Simulation summary

r²SCAN with HSE06 band edges gives a P monovacancy in rhombohedral AlZnPSe (No. 160) (remark: further charges may be stable) a spectral width of the emission at T = 300 K (h⁺ capture, initial q = 0) of 0.40 eV.
r²SCAN predicts that an isolated Zr impurity in alpha-Sn (remark: it replaces Sn) has an impurity solution energy relative to its pure element of 1.63 eV, an enthalpy of solution at saturation of 2.93 eV and a volume change ΔV of 5.0 Å³ per solute atom.
r²SCAN predicts that orthorhombic Ti4ScN5(011) surface (No. 71) (outermost layer half a plane of Sc, subsurface N) has a vacuum work function of 2.13 eV.
r²SCAN gives tetragonal Ga4Pr9(110) surface (No. 87) (outermost layer Pr, subsurface Ga) a vacuum work function of 3.03 eV.
HSE06 predicts that Ge on Zr's site next to Mg on Zr's site in monoclinic ZrO2 (P21/c) has a (4−/2−) defect level above the top of the valence band of 4.01 eV and a (4−/2−) defect level below the bottom of the conduction band of 1.20 eV.
r²SCAN predicts that a neutral O vacancy in petedunnite (CaZnSi2O6) (C2/c) (site 8f at 0.14 0.25 0.68, O-rich) has a formation energy of the unrelaxed defect of 6.04 eV and a change in total magnetic moment of 0.0 Bohr magnetons.
RPA+ on r²SCAN's orbitals predicts that interstitial Al diffusion in HfSiO4 (zircon-type, triply positive) (remark: this method missed its lab check) has a diffusion barrier along [0 0 1] of 0.57 eV.
r²SCAN predicts that a neutral Ni monovacancy in monoclinic Pd3NiSi4 (No. 11) (under nickel-rich conditions) has a defect formation energy of 1.91 eV.
r²SCAN+rVV10 predicts that an isolated Cu impurity in rhombohedral PtTe (No. 166) (remark: it replaces Pt; with a chemical potential of -0.08 eV for the replaced atom) has an impurity solution energy relative to its pure element of 0.93 eV.
r²SCAN with HSE06 band edges gives a S dopant on a P site in orthorhombic CuMgP (No. 62) (defect formation energy minimized over growth conditions) (remark: further charges may be stable) a formation energy with the Fermi level at midgap of 1.48 eV.
r²SCAN+U predicts that perovskite MnVO3 (Pnma) has a net magnetization of 0.00 μ_B/atom.
r²SCAN predicts that a random mixed crystal of Ti0.5Zr0.5N (No. 225) has a formation energy from the elements of -1.88 eV atom⁻¹.